Computed values

When the ordered Ge0.75Si0.25 (010) surface (space group Pmm2, orthorhombic) (6.5 Å film, hydrogen-capped) is calculated with DFT (LDA), the electron affinity is 3.22 eV.

We ran DFT-PBEsol on the (101) surface of BaGaSbF (space group P4/nmm) (8.3 Å film) and found that its electron affinity is 3.53 eV.

We ran r2SCAN+SOC on the (11-20) surface of Ac2S2Te (space group P-3m1) (9.7 Å film) and found that its electron affinity is 2.26 eV.

When the OsTlO3 (10-11) surface (space group R-3, rhombohedral) (9.0 Å film) is calculated with DFT (r2SCAN), the electron affinity is 3.58 eV.

We ran revTPSS on the RbMgBi (100) surface (space group P4/nmm, tetragonal) (4.9 Å film) and found that its electron affinity is 1.87 eV.

We ran DFT (r2SCAN) on the BaCeN2 (11-20) surface (space group P6_3/mmc, hexagonal) (9.1 Å film) and found that its electron affinity is 1.09 eV.

When the (010) surface of Mg2AgInSe4 (space group Cm) (6.4 Å film) is calculated with hybrid DFT (HSE06), the electron affinity is 3.99 eV.

We ran DFT-PBEsol on the (100) surface of LuCuO3 (space group Pnma) (12.2 Å film) and found that its electron affinity is 5.83 eV.

We ran MS-PBEl on a nanosheet of ordered MoSe1.5Te0.5 (remark: doubtful) and found that its electron affinity is 4.07 eV.

We ran r2SCAN+D3(BJ) on a nanosheet of ordered In0.5Ga0.5S (space group P6_3mc, hexagonal) (2 layers) (remark: doubtful) and found that its electron affinity is 4.76 eV.

We ran HSE06+D3 on a nanosheet of VOF3 (space group Cmc2_1, orthorhombic) (1 layer) and found that its electron affinity is 6.27 eV.

We ran DFT-PBEsol on the BaH2TeO2F4 (100) surface (space group Pmn2_1, orthorhombic) (4.1 Å film) and found that its electron affinity is 2.02 eV.

When the fluorite-type RaF2 (110) surface (6.7 Å film) is calculated with HSEsol, the electron affinity is 0.84 eV.

We ran N12-SX on the LaZnPO (100) surface (space group P4/nmm, tetragonal) (6.0 Å film) and found that its electron affinity is 2.61 eV.

We ran optB86b-vdW on the SiO2 (001) surface (space group P2_1/c, monoclinic) (12.3 Å film) and found that its electron affinity is 2.76 eV. As measured, SiO2 (amorphous) has an electron affinity of 0.9 eV (300 K, approximate).

We ran hybrid DFT (HSE06) on neutral carbon on the nitrogen site (site 2 of 2) in a sheet of ZnB2C8N8 (19-atom cell) (remark: doubtful) and found that its electron affinity is 8.60 eV.

When the BaCu2Se2 (11-20) surface (space group P-3m1, trigonal) (10.4 Å film) is calculated with hybrid DFT (HSE06), the electron affinity is 2.16 eV.

We ran hybrid DFT (HSE06) on the HfWO4 (110) surface (space group I4_1md, tetragonal) (9.6 Å film) and found that its electron affinity is 4.37 eV.

We ran DFT (LDA) on a sheet of SnZnS2 (space group Cm) (2 layers) (remark: doubtful) and found that its electron affinity is 4.46 eV.

When the Al3PAs2 (10-10) surface (space group P6_3mc, hexagonal) (3.4 Å film) is calculated with DFT (r2SCAN), the electron affinity is 2.96 eV.

We ran MS-B86bl on a nanosheet of ordered ZrSe1.5Te0.5 and found that its electron affinity is 4.91 eV.

We ran DFT-PBEsol on the ordered Cd0.2Zn0.8S0.6Se0.4 (100) surface (space group I-4m2, tetragonal) (5.9 Å film) and found that its electron affinity is 3.83 eV.

We ran PBEsol+U on the CoAsS (010) surface (space group Pca2_1, orthorhombic) (11.0 Å film) and found that its electron affinity is 4.75 eV.

We ran revTPSS on the Pb2CdSnSe4 (11-20) surface (space group R3m, rhombohedral) (10.5 Å film) and found that its electron affinity is 4.03 eV.

When the ordered GaP0.5Sb0.5 (110) surface (space group I-42d, tetragonal) (8.2 Å film) is calculated with r2SCAN+D3(BJ), the electron affinity is 3.99 eV.

When a nanosheet of NbSe2Cl2 (space group P-1, triclinic) (2 layers) is calculated with vdW-DF3-opt1, the electron affinity is 4.28 eV.

We ran LAK on the LiCaCoH6 (110) surface (space group F-43m, cubic) (7.1 Å film) and found that its electron affinity is 2.61 eV.

We ran DFT-PBEsol on the Ba2YTaO6 (100) surface (space group I4/m, tetragonal) (11.8 Å film) and found that its electron affinity is 2.26 eV.

When the CsRb2LaF6 (010) surface (space group C2/m, monoclinic) (7.0 Å film) is calculated with DFT (r2SCAN), the electron affinity is 0.77 eV.

When vanadium on the zirconium site in a sheet of ZrS2 (25% V) is calculated with hybrid DFT (HSE06), the electron affinity is 6.64 eV.

We ran HISS+SOC on the (110) surface of Cs2Zn2STe2 (space group C2/m) (4.1 Å film) and found that its electron affinity is 1.28 eV.

We ran r2SCAN+rVV10 on the (100) surface of KNa2P (space group Pmmn) (9.8 Å film) and found that its electron affinity is 2.69 eV.